DFT results

According to OFR2, In2ZnHfLi2 (space group I4mm) has an energy of formation of -0.24 eV/atom.
According to r2SCAN+D3(BJ), AlZnScO4 (space group Imma) has an energy of formation of -3.03 eV/atom.
According to GGA-PBEsol, HgCdC4N4SeS3 (space group P1) has an energy of formation of 0.23 eV/atom.
According to rev-vdW-DF2, SrBaTe2 (space group R3m) (remark: doubtful: it includes the strain energy of another functional's geometry) has an energy of formation of -1.75 eV/atom.